Ba on the Al site in α-AlF3 was studied in DD-RSH-CAM (remark: this charge state isn't settled), where its distance between Ba and its nearest neighbor F in the +3 charge state equals 2.33 Å, its off-center distance of the Ba dopant, charge state +3 equals 1.17 Å, its distance between Ba and its nearest neighbor F in the +1 charge state equals 2.35 Å, its off-center distance of the Ba dopant, charge state +1 equals 0.48 Å, its distance between Ba and its nearest neighbor F in the 0 charge state equals 2.32 Å and its off-center distance of the Ba dopant, charge state 0 equals 0.74 Å.